We ran ωB97X-D3(BJ) on gaseous In(CH3CH(CH3)O)(CH3)2 and found that its permanent electric dipole moment (μ) is 2.25 D.